{"compound": "chalcopyrite-type CuN2P", "system": "O replacing N", "method": "r2SCAN with HSE06 band edges", "zero phonon line (hole capture at charge -1) [eV]": 1.94, "relaxation energy (hole capture at charge -1) [eV]": 0.33, "mean phonon energy (hole capture at charge -1) [meV]": 65, "lower bound on the Huang Rhys factor (hole capture at charge -1)": 5.1, "classical barrier to nonradiative capture (hole capture at charge -1) [eV]": 1.97, "emission peak if radiative (hole capture at charge -1) [eV]": 1.61}
{"compound": "O8SnTe3", "space_group": "Ia-3, #206", "system": "Al replacing Sn", "method": "r2SCAN with HSE06 band edges", "remark": "further charges may be stable", "zero phonon line (electron capture at charge 0) [eV]": 3.67, "relaxation energy (electron capture at charge 0) [eV]": 1.19, "mean phonon energy (electron capture at charge 0) [meV]": 56, "lower bound on the Huang Rhys factor (electron capture at charge 0)": 21.2, "classical barrier to nonradiative capture (electron capture at charge 0) [eV]": 1.30, "emission peak if radiative (electron capture at charge 0) [eV]": 2.48}